Simulation summary

bare β-Si3N4(0001), Cl atom (bonded to B, and to Si of the surface; one of 3 alike) of intact adsorbed BCl3, coverage 0.67 per nm² by r2SCAN+rVV10 (remark: the surface is metastable, as it has a lower form; at best metastable, as a reacted form is lower) => bond length d(Cl-B) 1.89 angstrom, adsorbate–substrate bond distance d(Cl–Si) 2.37 angstrom, z coordinate relative to the highest non-hydrogen atom of the slab without adsorbate 1.9 angstrom
hydroxylated w-ZnO(0001) with a bridging OH coverage of 5.6 nm⁻², Cl atom (in BCl; bonded to B) of reacted BCl3 (split into BCl (on O) and 2 × Cl (on Zn)), at a coverage of 0.92/nm² by r2SCAN+rVV10 (remark: the slab has an unscreened polarization field; other products may be lower) => bond length d(Cl-B) 1.79 angstrom, z coordinate relative to the highest non-hydrogen atom of the slab without adsorbate 3.0 angstrom